1. zinc blende GaAs, As_Ga–V_Ga pair, charge -2, spin 1/2, about Cs symmetry, nucleus: As with 3 Ga at 2.43 to 2.44 Å, 7.84 Å from the atom with the most spin: hybrid DFT (HSE06) (remark: the isotropic part lacks core polarization; in a test radical the isotropic part was over 25% off the all-electron value) isotropic part of the ⁷⁵As hyperfine interaction 89.8 MHz, axial hyperfine interaction parameter b for ⁷⁵As (where A∥ = a + 2b) 4.25 MHz